Computed values

HSE06 on r2SCAN geometries gives a Ga atom (bonded to 4 O; 3.08 Å from the defect) at interstitial H (charge +1; as a hydroxyl; nearest metals Ga at 2.4 Å, In at 2.6 Å, In at 2.7 Å, In at 3.0 Å and Ga at 3.1 Å) in amorphous In-Ga oxide (In:Ga = 1:2) (remark: such values missed their lab check; a learned potential made the glass) a ⁷¹Ga NMR quadrupolar coupling parameter C_Q of 11.7 MHz.

HSE06-D3(BJ)//r2SCAN+rVV10 with a ωB97M-V cluster correction predicts that the reaction N-H* + SiH2(NMe2)2 → N-SiH2(NMe2)* + HNMe2 (first ligand exchange) on β-Si3N4(0001) terminated with 6.0 NH2 and 6.0 NH groups per nm² (cell area 1.50 nm²) (remark: r2SCAN+rVV10 missed its lab check on barriers; a higher saddle may lie on the way) has a reaction barrier with respect to the adsorbed initial state of 1.32 eV, a TS energy relative to isolated reactants of 0.73 eV, a transition-state energy relative to the adsorbed products of 1.44 eV and an effective barrier with desorption included (largest climb from any state to a later one along the reaction path) of 1.32 eV.

RPBE gives diffusion of tin in bulk copper (remark: the same calculation in r2SCAN missed its lab check) an activation enthalpy of diffusion, including any defect formation enthalpy of 1.46 eV.

r²SCAN gives substitutional magnesium on the indium site adjacent to a missing indium atom (Mg_In–v_In) in bixbyite In2O3 in Ia-3, No. 206 (charge-state-specific ground-state geometry) (remark: the supercell may bias an open shell's anisotropy; not checked against measurements) a lowest principal elastic dipole moment at charge 0 (positive sign: defect expands the lattice) of -3.8 eV, an intermediate principal elastic dipole component, charge 0 (sign convention: positive = expansive) of -2.4 eV and a largest principal value of the elastic dipole tensor in charge state 0 (positive for lattice expansion) of 3.0 eV.

RPBE//r2SCAN+rVV10 predicts that the reaction WCl4* → WCl3* + Cl* (further dissociation; following WCl5 → WCl4* + Cl*; the grafted W is bonded to three Pt of the surface) on unpassivated Pt(111) surface (1.07 nm² supercell) (remark: not checked against measurements; its electronic state is in doubt) has a forward activation energy of 0.07 eV and a reverse barrier height Eb,rev of 0.08 eV.

RPBE on r2SCAN+rVV10 geometries gives Ca single atom on defective free-standing 1H-MoSe2 monolayer with a four-atom vacancy (1 Mo + 3 neighbouring Se) cut from the upper side (remark: the same calculation in r2SCAN+rVV10 missed its lab check) an Eb at the lowest-energy site, relative to the free atom (positive = bound) of 3.32 eV and a lowest-energy-site energy with respect to an adatom on the pristine monolayer of -2.88 eV.

r²SCAN gives a Zn atom (bonded to 4 O; 3.50 Å from the defect) at an O vacancy (charge 0; the missing O was bonded to 1 Ga and 3 Zn; nearest metals Zn at 1.4 Å, Ga at 1.6 Å, Zn at 2.4 Å, Zn at 2.6 Å and Zn at 3.3 Å) in amorphous mixed oxide of indium, gallium and zinc in the atomic proportions 1:3:6 (remark: not checked against measurements; a learned potential made the glass; includes a lasting rearrangement of the glass; with the core hole its sign may differ) an initial-state Zn 1s core-level binding energy shift relative to the Zn average in the defect-free film of -0.28 eV and a Zn 1s binding energy shift in the initial-state approximation, relative to the same atom without the defect of -0.10 eV.

PBEsol predicts that the band of the antisymmetric N-C stretch of CH3 bonded to N (3 modes per cell) at the reacting site after the step O-H* + Hf(NMe2)4 → O-Hf(NMe2)3* + HNMe2 on AlN(10-10) surface with each top-layer Al capped by one OH and each top-layer N by one H (0.9 nm² surface cell) (remark: not checked against measurements; the product may have lower forms) has an infrared intensity I⊥ (per cell, field perpendicular to the surface plane) of 15 km/mol.

rev-vdW-DF2 predicts that adsorbed HfH(NH2)F on Hf/N-terminated HfN(100) (remark: this method missed its lab check) has an energy of formation from Hf(s), HF(g), NH3(g) and H2(g) of -3.99 eV.

r2SCAN+rVV10 predicts that the band of the O-H stretch of hydrogen-bonded OH bonded to Mo (one mode per cell) at the reacting site after the step O-MoCl3(OH)* + H2O → O-MoCl2(OH)2* + HCl (earlier: MoCl5 binds at O-H and loses Cl as HCl, then H2O replaces the grafted group's Cl with OH, releasing HCl) on hydroxylated α-cristobalite SiO2(101) (single silanols, 4.9 OH/nm²) (1.6 nm² surface cell) (remark: not checked against measurements; the product may have lower forms) has an infrared intensity I⊥ (per cell, field perpendicular to the surface plane) of 120 km/mol.

RPBE predicts that interfacial Zn in the Ir(111)/Ta-TaN(0001) coincidence interface (Ta-terminated TaN, WC structure type) (solute coverage 1 atom per 1.02 nm², 16:13 coincidence cell, 13.9° rotation, TaN strained 2.7% and 2.7%) (remark: the same calculation in r2SCAN missed its lab check; an idealized interface, with no sites tried inside the TaN; the conductor would break within itself first) has a Rice-Wang ΔW_sep per solute, solute retained on the cleaved TaN surface (< 0 embrittling) of -0.53 eV.

PBEsol gives interstitial Ta in alpha-Al2O3 in R-3c (in the lowest form on its migration path) (remark: a rival form or path lies close; not checked against measurements) a relaxation volume at charge +2, Fermi level at the top of the valence band of 23.5 Å^3 and a relaxation volume in charge state +2 with the Fermi level at the conduction band minimum of 39.9 Å^3.

r²SCAN gives Y on a Hf site at the (011) twin boundary of monoclinic HfO2 (substituting on the most open Hf site, charge -1, one solute atom per 1.13 nm²) (remark: not checked against measurements; no finite-size charge correction; the two grains differ in potential) a ΔE_seg from a substitutional site in bulk HfO2 (negative = attractive) of -0.68 eV.

r2SCAN on HSE06 geometries predicts that substitutional nickel (Ni_C) in diamond (C) (-2 charge state, spin-1, near-C_3v symmetry) has a spin population summed over all C atoms of 0.94 electrons and a spin population summed over all Ni atoms of 1.06 electrons.

r2SCAN on HSE06 geometries gives substitutional beryllium on the boron site adjacent to a nitrogen antisite on the boron site (Be_B–N_B) in h-BN (at the measured lattice, charge 0, spin 1/2, about Cs symmetry, nucleus: N with 3 B at 1.43 to 1.44 Å, 2.89 Å from the atom with the most spin) (remark: the sign means little, as η is near 1) a ¹⁴N nuclear quadrupole coupling constant of -0.24 MHz.

PBE0-D3(BJ)//ωB97X-D3(BJ) gives the gas-phase dissociative electron attachment e⁻ + Sc(OH)(OEt)2 → Sc(OH)(OEt)⁻ + OEt (remark: not checked against measurements; a structure keeps a stray imaginary mode) a thermochemical threshold Eth(0 K) of 4.10 eV.